monoclinic In5Se3Y4 (C2/m) by r²SCAN (remark: doubtful: the cell and its end members may not have kept one structure) → enthalpy of mixing ΔH_mix from the R-3m end members In3Se and Y3Se -460.0 meV/atom
hexagonal AuHfIn(11-20) surface (P-6m2), t_film = 9.3 Å by r²SCAN → avg. NN distance rNN 2.827 angstrom, separation of the film's two opposite outermost atomic planes 8.020 angstrom, smallest interatomic separation 2.681 angstrom
IrRh8 (I4/mmm), neutral O interstitial, 27-atom cell by vdW-DF-cx → mean density of states in a window of roughly ±0.4 eV centred on EF 1.276 states/eV per atom
monoclinic O7SrTi3 (P21/m) by r²SCAN0 → absorption edge at α = 10 μm⁻¹ 5.860 eV, reflectivity R(λ = 589 nm) 12.29 %, n(589 nm) 2.080, 589 nm extinction coefficient 0.000, n(193 nm) 3.095, 193 nm extinction coefficient 0.791
trigonal MoS5TeW2 (P3m1), neutral vacant Mo site, calculated in a cell of 36 atoms by SCAN+rVV10 (remark: doubtful: the moment doesn't fit the electron count, so bands are partly filled on this k-mesh) → net magnetic moment of the simulation cell (spin only) 2.75 Bohr magnetons, largest atomic spin magnetic moment 0.236 Bohr magnetons
V2Mo3Cr4 (P-3m1), (10-10) surface, 10.9 Å film by HSE06 → mean density of states in a window of roughly ±0.2 eV centred on EF 0.422 states/eV per atom
orthorhombic CuSi4Zr2 (Cmcm) by r²SCAN → E_form -0.60 eV/atom
orthorhombic Ag3GeS4 (Pmn21) by r²SCAN → average volume per atom 22.3 Å^3/atom
monoclinic In2Na2S6Si (Cc), neutral vacant Na site (5-fold site), relative to the pure elements, supercell of 44 atoms by PBEsol → E_f 3.57 eV
orthorhombic Co3NiPd (Cmcm) by HSE06 → mean density of states in a window of roughly ±0.4 eV centred on EF 0.355 states/eV per atom, near-EF spin polarization -37.98 %, largest atomic spin magnetic moment 2.155 Bohr magnetons
rhombohedral Pd(0001) surface (R-3m), t_film = 6.8 Å by rVV10 (remark: doubtful: it includes the strain energy of another functional's geometry) → surface formation energy 1.54 J/m^2 [expt.: Pd (fcc, Fm-3m): mean surface energy = 2.1 J/m²]
tetragonal AlAs4In4P(100) surface (I-4m2), t_film = 8.4 Å by PBEsol → surface formation energy 0.61 J/m^2
monoclinic Al2Pd5(001) surface (C2/c), t_film = 3.6 Å by r²SCAN+SOC → vacuum work function 4.38 eV
SrMg4 (I4/m) by vdW-DF3-opt2 (remark: doubtful: it includes the strain energy of another functional's geometry) → E_form -0.02 eV/atom
Hf3Pt2PdZnIn2 (Amm2) by r²SCAN → mean density of states in a window of roughly ±0.2 eV centred on EF 0.269 states/eV per atom
orthorhombic Mo3Se8V (Pmm2), neutral vacant Mo site (site 3 of 3), relative to the pure elements, supercell of 24 atoms by vdW-DF-cx (remark: doubtful: it includes the strain energy of another functional's geometry) → E_f 5.20 eV
Al2NiPt, (110)-oriented film, film thickness ~8 Å by HSE06 → calculated Eg 0.00 eV
Mg3Ga2SnO8 (Cm) by HSE06 → lattice constant a 16.96 angstrom, lattice constant b 3.270 angstrom, cell parameter along the c axis 5.657 angstrom
tetragonal Mg4Zr5(100) surface (I4/mmm), t_film = 9.4 Å by r²SCAN → surface formation energy 1.58 J/m^2
monoclinic CNSc4 (P2/m), neutral vacant C site, relative to the pure elements, supercell of 24 atoms by PBEsol → E_f 1.95 eV
FeIr3Ru, (001)-oriented film, ca. 10 Å thick, in the ordered crystal's own setting, outermost Ir sites occupied by Co by vdW-DF-C09 → mean density of states in a window of roughly ±0.2 eV centred on EF 1.449 states/eV per atom, near-EF spin polarization -3.72 %, largest atomic spin magnetic moment 1.837 Bohr magnetons
hexagonal Ge2Mo(0001) surface (P6222), t_film = 9.0 Å by AM05 (remark: doubtful: it includes the strain energy of another functional's geometry) → surface formation energy 1.63 J/m^2
orthorhombic MoSiZr (Pnma), W substituting for Mo, W doping level: 12.5% by LDA → mean density of states in a window of roughly ±0.4 eV centred on EF 0.479 states/eV per atom
monoclinic S2Se6TaW3 (Pm), Sb substituting for Se (site 5 of 6), 1 in every 12 substituted by LDA (remark: doubtful: it includes the strain energy of another functional's geometry) → ΔE_sub 2.05 eV
tetragonal GaIr4Sc5 (P4/mmm), neutral antisite Sc on the Ir sublattice (site 1 of 2), relative to the pure elements, supercell of 40 atoms by r²SCAN (remark: doubtful: it includes the strain energy of another functional's geometry) → E_f 2.89 eV
tetragonal Ag2HgI4(101) surface (I-42m), t_film = 22.6 Å by LDA → CBM depth below vacuum 4.78 eV
tetragonal Ge2MgSrZn(100) surface (I-4m2), t_film = 10.9 Å by r²SCAN+SOC → surface formation energy 0.94 J/m^2
TiTaV2O6 (R3), Mo substituting for V (site 1 of 2), 1 in 8 by rMS-RPBEl (remark: doubtful: the average over energy may be far from the value at the Fermi level itself, and can even change the other way) → mean density of states in a window of roughly ±0.4 eV centred on EF 0.304 states/eV per atom
orthorhombic Al2Ca2O5 (Ima2), Pd substituting for Ca, 1 in every 8 substituted by LDA → net magnetic moment of the simulation cell (spin only) 2 Bohr magnetons, largest atomic spin magnetic moment 1.119 Bohr magnetons
ScNbO4 (I41/a) by HSE06+BSE → binding energy of the lowest zero-momentum exciton 0.670 eV, photon energy of the first optically allowed exciton resonance 4.629 eV, absorption edge at α = 10 μm⁻¹ 4.727 eV, reflectivity R(λ = 589 nm) 16.53 %, n(589 nm) 2.370
tetragonal Ge2TiZr2(101) surface (P4/mbm), t_film = 11.6 Å by OFR2 (remark: doubtful: it includes the strain energy of another functional's geometry) → surface formation energy 2.15 J/m^2
monoclinic BNbW (P21/m) by PBEsol → average volume per atom 12.7 Å^3/atom